{"formula": "lone In adatom on an octahedrally coordinated (1T) SnS2 monolayer", "xc": "transition-state theory on PBEsol with r²SCAN+rVV10's prefactor", "remark": "the same calculation in r2SCAN+rVV10 missed its lab check on barriers; only a scale, as the barrier is under 3 kT", "rate per path of hopping in the easiest direction (400 °C) [s⁻¹]": 9.2e+10}
{"formula": "isolated Co adatom on strained Ir(111) (in-plane ε_xx = ε_yy = −3%)", "xc": "transition-state theory on RPBE with r²SCAN+rVV10's prefactor", "remark": "not checked against measurements; only a scale, as the barrier is under 3 kT", "rate per path of hopping in the easiest direction (400 °C) [s⁻¹]": 1.3e+11}
{"formula": "one Ir adatom on monolayer MoS2 stretched biaxially by 1.5%", "xc": "transition-state theory on r²SCAN+rVV10", "remark": "this method missed its lab check on barriers", "rate per path of hopping in the easiest direction (25 °C) [s⁻¹]": 7.3e-05, "rate per path of hopping in the easiest direction (100 °C) [s⁻¹]": 0.16, "rate per path of hopping in the easiest direction (250 °C) [s⁻¹]": 1100, "rate per path of hopping in the easiest direction (400 °C) [s⁻¹]": 140000}
{"formula": "lone Na atom adsorbed on H-covered Si(100)-2×1 (two H per dimer, one on each Si atom)", "xc": "transition-state theory on rev-vdW-DF2 with r²SCAN+rVV10's prefactor", "remark": "the same calculation in r2SCAN+rVV10 missed its lab check on barriers", "rate per path of hopping in the easiest direction (25 °C) [s⁻¹]": 1.7e+10, "rate per path of hopping in the easiest direction (100 °C) [s⁻¹]": 3.8e+10}
{"formula": "one adsorbed F atom on an Hf(0001) substrate", "xc": "transition-state theory on r²SCAN+rVV10 with PBEsol's prefactor", "remark": "this method missed its lab check on barriers; the program warned about an electronic state; the slab's magnetism may be an artefact", "rate per path of hopping in the easiest direction (25 °C) [s⁻¹]": 38000, "rate per path of hopping in the easiest direction (100 °C) [s⁻¹]": 1.6e+06, "rate per path of hopping in the easiest direction (250 °C) [s⁻¹]": 1.1e+08, "rate per path of hopping in the easiest direction (400 °C) [s⁻¹]": 1.2e+09}
{"formula": "one adsorbed In atom on an W(100) substrate", "xc": "transition-state theory on RPBE with r²SCAN+rVV10's prefactor", "remark": "the same calculation in r2SCAN+rVV10 missed its lab check on barriers", "rate per path of hopping in the easiest direction (25 °C) [s⁻¹]": 220, "rate per path of hopping in the easiest direction (100 °C) [s⁻¹]": 25000, "rate per path of hopping in the easiest direction (250 °C) [s⁻¹]": 5.5e+06, "rate per path of hopping in the easiest direction (400 °C) [s⁻¹]": 1.1e+08}
{"formula": "single Ta atom adsorbed on the Al(111) surface at a biaxial tensile strain of 1.5%", "xc": "transition-state theory on RPBE with r²SCAN+rVV10's prefactor", "remark": "not checked against measurements; the adatom is metastable, as it's lower once it enters or rearranges the surface", "rate per path of hopping in the easiest direction (25 °C) [s⁻¹]": 1.4e+08, "rate per path of hopping in the easiest direction (100 °C) [s⁻¹]": 9.8e+08, "rate per path of hopping in the easiest direction (250 °C) [s⁻¹]": 8.9e+09, "rate per path of hopping in the easiest direction (400 °C) [s⁻¹]": 3e+10}
{"formula": "single Co atom adsorbed on the Ag(111) surface at a biaxial tensile strain of 1.5%", "xc": "transition-state theory on RPBE with r²SCAN+rVV10's prefactor", "remark": "not checked against measurements; only a scale, as the barrier is under 3 kT", "rate per path of hopping in the easiest direction (25 °C) [s⁻¹]": 3.7e+11, "rate per path of hopping in the easiest direction (100 °C) [s⁻¹]": 5.3e+11, "rate per path of hopping in the easiest direction (250 °C) [s⁻¹]": 7.9e+11, "rate per path of hopping in the easiest direction (400 °C) [s⁻¹]": 9.9e+11}
{"formula": "adsorbed Bi monomer on Ru(0001) with a complete H adlayer occupying the threefold fcc sites", "xc": "transition-state theory on rev-vdW-DF2", "remark": "the same calculation in r2SCAN+rVV10 missed its lab check on barriers; the prefactor is assumed, and may be tenfold off", "rate per path of hopping in the easiest direction (25 °C) [s⁻¹]": 0.0013, "rate per path of hopping in the easiest direction (100 °C) [s⁻¹]": 2.3, "rate per path of hopping in the easiest direction (250 °C) [s⁻¹]": 13000, "rate per path of hopping in the easiest direction (400 °C) [s⁻¹]": 1.6e+06}
{"formula": "single Os atom adsorbed on clean TiN(100)", "xc": "transition-state theory on r²SCAN+rVV10", "remark": "this method missed its lab check on barriers", "rate per path of hopping in the easiest direction (25 °C) [s⁻¹]": 17, "rate per path of hopping in the easiest direction (100 °C) [s⁻¹]": 2800, "rate per path of hopping in the easiest direction (250 °C) [s⁻¹]": 910000, "rate per path of hopping in the easiest direction (400 °C) [s⁻¹]": 2.3e+07}
{"formula": "single Fe atom adsorbed on clean NiAl(110)", "xc": "transition-state theory on r²SCAN+rVV10", "remark": "this method missed its lab check on barriers", "rate per path of hopping in the easiest direction (25 °C) [s⁻¹]": 48000, "rate per path of hopping in the easiest direction (100 °C) [s⁻¹]": 1.8e+06, "rate per path of hopping in the easiest direction (250 °C) [s⁻¹]": 1.2e+08, "rate per path of hopping in the easiest direction (400 °C) [s⁻¹]": 1.2e+09}
{"formula": "one adsorbed Hf atom on an Cu(111) substrate", "xc": "transition-state theory on RPBE", "remark": "the same calculation in r2SCAN+rVV10 missed its lab check on barriers; the prefactor is assumed, and may be tenfold off; only a scale, as the barrier is under 3 kT", "rate per path of hopping in the easiest direction (25 °C) [s⁻¹]": 1.2e+12, "rate per path of hopping in the easiest direction (100 °C) [s⁻¹]": 2.1e+12, "rate per path of hopping in the easiest direction (250 °C) [s⁻¹]": 4.3e+12, "rate per path of hopping in the easiest direction (400 °C) [s⁻¹]": 6.8e+12}
{"formula": "a single Nb adatom on Rh(100)", "xc": "transition-state theory on RPBE with r²SCAN+rVV10's prefactor", "remark": "the same calculation in r2SCAN+rVV10 missed its lab check on barriers; the adatom is metastable, as it's lower once it enters or rearranges the surface", "rate per path of hopping in the easiest direction (25 °C) [s⁻¹]": 1.3e-05, "rate per path of hopping in the easiest direction (100 °C) [s⁻¹]": 0.037, "rate per path of hopping in the easiest direction (250 °C) [s⁻¹]": 330, "rate per path of hopping in the easiest direction (400 °C) [s⁻¹]": 52000}
{"formula": "isolated Ni adatom on strained Co(0001) (in-plane ε_xx = ε_yy = −1.5%)", "xc": "transition-state theory on r²SCAN+rVV10 with RPBE's prefactor", "remark": "not checked against measurements; only a scale, as the barrier is under 3 kT", "rate per path of hopping in the easiest direction (25 °C) [s⁻¹]": 4.1e+11, "rate per path of hopping in the easiest direction (100 °C) [s⁻¹]": 5.9e+11, "rate per path of hopping in the easiest direction (250 °C) [s⁻¹]": 8.9e+11, "rate per path of hopping in the easiest direction (400 °C) [s⁻¹]": 1.1e+12}
{"formula": "Al monomer on monolayer WS2", "xc": "transition-state theory on HSE06//r²SCAN+rVV10 with r²SCAN+rVV10's prefactor", "remark": "the same calculation in r2SCAN+rVV10 missed its lab check on barriers; the program warned about an electronic state", "rate per path of hopping in the easiest direction (25 °C) [s⁻¹]": 2.7e+10, "rate per path of hopping in the easiest direction (100 °C) [s⁻¹]": 7.2e+10}
{"formula": "a single C adatom on monolayer h-BN", "xc": "transition-state theory on PBEsol with r²SCAN+rVV10's prefactor", "remark": "the same calculation in r2SCAN+rVV10 missed its lab check on barriers; the adatom is metastable, as it's lower once it enters or rearranges the surface; assumes that the spin changes freely along the path", "rate per path of hopping in the easiest direction (25 °C) [s⁻¹]": 91000, "rate per path of hopping in the easiest direction (100 °C) [s⁻¹]": 3.2e+06, "rate per path of hopping in the easiest direction (250 °C) [s⁻¹]": 1.7e+08, "rate per path of hopping in the easiest direction (400 °C) [s⁻¹]": 1.6e+09}
{"formula": "one adsorbed Ta atom on an Pt(100) substrate", "xc": "transition-state theory on r²SCAN+rVV10", "remark": "this method missed its lab check on barriers; the adatom is metastable, as it's lower once it enters or rearranges the surface", "rate per path of hopping in the easiest direction (25 °C) [s⁻¹]": 1.1e-25, "rate per path of hopping in the easiest direction (100 °C) [s⁻¹]": 3.6e-18, "rate per path of hopping in the easiest direction (250 °C) [s⁻¹]": 1.3e-09, "rate per path of hopping in the easiest direction (400 °C) [s⁻¹]": 7.4e-05}
{"formula": "a single Ge adatom on monolayer MoSe2", "xc": "transition-state theory on r²SCAN+rVV10", "remark": "this method missed its lab check on barriers; functionals disagree on its spin", "rate per path of hopping in the easiest direction (25 °C) [s⁻¹]": 1.1e+08, "rate per path of hopping in the easiest direction (100 °C) [s⁻¹]": 6.1e+08, "rate per path of hopping in the easiest direction (250 °C) [s⁻¹]": 4.1e+09, "rate per path of hopping in the easiest direction (400 °C) [s⁻¹]": 1.2e+10}
{"formula": "a single Pt adatom on Nb(100)", "xc": "transition-state theory on PBEsol with r²SCAN+rVV10's prefactor", "remark": "the same calculation in r2SCAN+rVV10 missed its lab check on barriers", "rate per path of hopping in the easiest direction (25 °C) [s⁻¹]": 2.4e-11, "rate per path of hopping in the easiest direction (100 °C) [s⁻¹]": 9.8e-07, "rate per path of hopping in the easiest direction (250 °C) [s⁻¹]": 0.17, "rate per path of hopping in the easiest direction (400 °C) [s⁻¹]": 140}
{"formula": "Co single adatom on graphene, 1.5% biaxial stretch", "xc": "transition-state theory on rev-vdW-DF2 with r²SCAN+rVV10's prefactor", "remark": "the same calculation in r2SCAN+rVV10 missed its lab check on barriers; functionals disagree on its spin", "rate per path of hopping in the easiest direction (25 °C) [s⁻¹]": 120000, "rate per path of hopping in the easiest direction (100 °C) [s⁻¹]": 4.2e+06, "rate per path of hopping in the easiest direction (250 °C) [s⁻¹]": 2.4e+08, "rate per path of hopping in the easiest direction (400 °C) [s⁻¹]": 2.2e+09}
{"formula": "single adatom of Cu on Ta(110) with one quarter of its top-layer sites taken by Mn", "xc": "transition-state theory on r²SCAN+rVV10 with PBEsol's prefactor", "remark": "not checked against measurements; the clean slab's structure differs between functionals; the added element's arrangement is assumed", "rate per path of hopping in the easiest direction (25 °C) [s⁻¹]": 2000, "rate per path of hopping in the easiest direction (100 °C) [s⁻¹]": 130000, "rate per path of hopping in the easiest direction (250 °C) [s⁻¹]": 1.5e+07, "rate per path of hopping in the easiest direction (400 °C) [s⁻¹]": 2.2e+08}